Computed values

Compound & System & Theory & Average distance between the defect O and its 3 neighbouring Ga atoms in a supercell of 64 lattice sites sampled at a single k-point [Å] \\
\hline
cubic gallium monoarsenide & oxygen-for-arsenic substitution neighboring arsenic on the gallium site, charge +1, C3v symmetry & HSE06 at r2SCAN's lattice & 1.993 \\